Compound; Space group; System; Functional; Remark; Result
Zr2B; R-3m; -; r²SCAN; -; "plasma frequency along the a axis 4.2 eV; plasma frequency ωp along c 2.5 eV"
ZnSn2F6; P2_1/c; for T = 300 K; r²SCAN; -; "50% quantile of the κL-weighted phonon frequency distribution for a 100 nm grain size 30 cm^-1; 90% quantile of the κL-weighted phonon frequency distribution for a 100 nm grain size 171 cm^-1"
Ca2GaGeP; P2_1/m; electron transport; HSE06+SOC; -; "thermopower at 300 K for a doping level of 1e+18 cm⁻³ -549 uV/K; thermopower at 300 K for a doping level of 1e+19 cm⁻³ -354 uV/K; thermopower at 300 K for a doping level of 1e+20 cm⁻³ -170 uV/K; thermopower at 300 K for a doping level of 1e+21 cm⁻³ -47 uV/K"
CaZn3O4; Cm; -; r²SCAN; signs depend on the cell's orientation; "r31 -0.53 pm/V; r11 -0.49 pm/V; r53 -0.43 pm/V; r42 -0.37 pm/V"
Ba3Sr9Al4O16F4; P422; for T = 600 K; r²SCAN; -; "50% quantile of the κL-weighted phonon frequency distribution for a 100 nm grain size 76 cm^-1; 90% quantile of the κL-weighted phonon frequency distribution for a 100 nm grain size 411 cm^-1"
SrNi2V2O8; I4_1cd; for T = 300 K; r2SCAN+U; -; "median free path ℓ of the phonons that carry heat 17 nm; v_median of heat-carrying phonons 2.6 km s⁻¹; thermal-conductivity-weighted median phonon lifetime 6.5 ps"
nickel thiogallate; P-3m1; -; r2SCAN+rVV10 and PBEsol+U; -; largest ωLO among the polar modes 431 cm^-1
BGGSe; P1; for T = 300 K; r2SCAN+rVV10; -; "phonon frequency at which cumulative κ_lat reaches 50% of the total 28 cm^-1; phonon frequency at which cumulative κ_lat reaches 90% of the total 106 cm^-1"